DFT results

[DFT (r2SCAN)] tetragonal molybdenum disilicide [I4/mmm], off-center B on the Mo site (remark: not checked against measurements): formation energy relative to that of B's most stable site (extreme Mo-rich limit, where a native defect costs no energy) = 8.03 eV, formation energy relative to that of B's most stable site (extreme Si-rich limit, where a native defect costs no energy) = 0.08 eV, formation energy relative to that of B's most stable site (chemical potentials midway between their two extremes) = 3.61 eV